DFT results

DFT-r2SCAN predicts that silver copper germanide (AgCu₂Ge) [Pm, No. 6] (-4.5% uniaxial strain along [010]) has a mean density of states in a window of roughly ±0.2 eV centred on E_F of 0.256 states/eV per atom and a uniaxial stress σ (positive in tension) of -3.286 GPa.

MEAM (force field) gives cubic niobium carbide (-1.5% biaxial strain in the (111) plane) a softest optical mode frequency at q = 0 (negative if unstable) of 513.7 cm⁻¹.

PET-OMat-S (machine-learned potential) predicts that intermetallic Al₂Cu [P4/mmm, No. 123] (remark: without LO-TO splitting) has a top zone-centre optical mode of 346 cm⁻¹.

DFT-r2SCAN predicts that RbBr₃ (rubidium tribromide) [I4/mmm, No. 139] has a mean density of states in a window of roughly ±0.2 eV centred on E_F of 1.197 states/eV per atom and a mean carrier speed at the Fermi energy of 3.050 10⁵ m/s.

DFT-PBEsol gives cadmium manganese zinc sulfide (CdMnZnS₃) [Imm2, No. 44] an atomic volume of 21.1 Å³ per atom.

PBE+D3(BJ) gives Bi2TeI [R-3m] (-0.75% biaxial strain in the (0001) plane) an atomic volume of 36.4 Å³ per atom.

TPSS predicts that indium scandium nitride (InSc₅N₆) [P-6m2, No. 187] has an atomic volume of 13.8 Å³ per atom.

PET-OMAD-S (machine-learned potential) gives Ge4SSeTe2 [C2/m] a softest optical mode frequency at q = 0 (negative if unstable) of -87.77 cm⁻¹.